Computed values

Calculations on an O atom (neighbours Ga at 1.83 Å (which has 4 O), Zn at 2.03 Å (4 O), Zn at 2.03 Å (4 O), Zn at 2.22 Å (3 O); 2.85 Å from the defect) at interstitial H (charge -1; as H on metal; nearest metals Zn at 1.6 Å, Zn at 2.6 Å, Ga at 2.7 Å, Zn at 3.1 Å and In at 3.1 Å) in amorphous InGaZnO4 of low density (5.24 g/cm³) with r²SCAN (remark: such values missed their lab check; a learned potential made the glass; usually not the lowest form at this charge) yield a ¹⁷O quadrupolar coupling constant C_Q of 3.33 MHz and an EFG asymmetry parameter η of 0.67.